Simulation summary

[r²SCAN+rVV10 shifted to the HSE06 gap] CsBiGeI6 (P312): n_o(589 nm) = 2.49, refractive index along the c axis at 589 nm = 2.39